First-principles data

Tl3Sc2InSe6 [C2/m] by r2SCAN+rVV10 => mean Bader basin volume (Tl) 29.3 Å³, mean Bader basin volume (Sc) 11.0 Å³, mean Bader basin volume (In) 16.7 Å³, mean Bader basin volume (Se) 31.2 Å³
Li3Cd2PtO6 [No. 12] by r2SCAN => mean Bader basin volume (Li) 3.2 Å³, mean Bader basin volume (Cd) 14.2 Å³, mean Bader basin volume (Pt) 11.6 Å³, mean Bader basin volume (O) 13.6 Å³
Pd7AuGa2 [No. 139] by r2SCAN => mean Bader basin volume (Pd) 17.1 Å³, mean Bader basin volume (Au) 17.9 Å³, mean Bader basin volume (Ga) 11.2 Å³
MgNbCo2 [P4/mmm] by r2SCAN => mean Bader basin volume (Mg) 5.8 Å³, mean Bader basin volume (Nb) 14.2 Å³, mean Bader basin volume (Co) 19.4 Å³
RbBe2InCl6 [No. 15] by r2SCAN+rVV10 => mean Bader basin volume (Rb) 27.8 Å³, mean Bader basin volume (Be) 2.1 Å³, mean Bader basin volume (In) 32.5 Å³, mean Bader basin volume (Cl) 35.0 Å³
Li2MgSnS4 [No. 82] by r2SCAN => mean Bader basin volume (Li) 3.7 Å³, mean Bader basin volume (Mg) 6.4 Å³, mean Bader basin volume (Sn) 18.5 Å³, mean Bader basin volume (S) 36.5 Å³
L21 Mn2TiSi by r2SCAN => mean Bader basin volume (Mn) 12.1 Å³, mean Bader basin volume (Ti) 9.0 Å³, mean Bader basin volume (Si) 14.3 Å³
La2MgPd4Ga3 [No. 115] by r2SCAN => mean Bader basin volume (La) 22.6 Å³, mean Bader basin volume (Mg) 6.7 Å³, mean Bader basin volume (Pd) 24.1 Å³, mean Bader basin volume (Ga) 17.2 Å³
YbMnGe [No. 189] by r2SCAN => mean Bader basin volume (Yb) 16.4 Å³, mean Bader basin volume (Mn) 16.5 Å³, mean Bader basin volume (Ge) 26.8 Å³
TaNiRhCu [No. 119] by r2SCAN => mean Bader basin volume (Ta) 12.8 Å³, mean Bader basin volume (Ni) 12.2 Å³, mean Bader basin volume (Rh) 16.4 Å³, mean Bader basin volume (Cu) 11.6 Å³
HfFe3P2 [C2/m] by r2SCAN => mean Bader basin volume (Hf) 12.9 Å³, mean Bader basin volume (Fe) 10.6 Å³, mean Bader basin volume (P) 15.3 Å³
Cu3ZnGa [No. 63] by r2SCAN => mean Bader basin volume (Cu) 12.5 Å³, mean Bader basin volume (Zn) 12.8 Å³, mean Bader basin volume (Ga) 14.2 Å³
Hf5NbRu6 [No. 71] by r2SCAN => mean Bader basin volume (Hf) 12.7 Å³, mean Bader basin volume (Nb) 13.8 Å³, mean Bader basin volume (Ru) 20.4 Å³
MgGeSe3 [No. 11] by r2SCAN+rVV10 => mean Bader basin volume (Mg) 6.2 Å³, mean Bader basin volume (Ge) 16.2 Å³, mean Bader basin volume (Se) 35.7 Å³
NbFeRh6 [No. 123] by r2SCAN => mean Bader basin volume (Nb) 11.7 Å³, mean Bader basin volume (Fe) 10.1 Å³, mean Bader basin volume (Rh) 15.0 Å³
Sr4N2Se [No. 63] by r2SCAN => mean Bader basin volume (Sr) 20.4 Å³, mean Bader basin volume (N) 24.1 Å³, mean Bader basin volume (Se) 39.0 Å³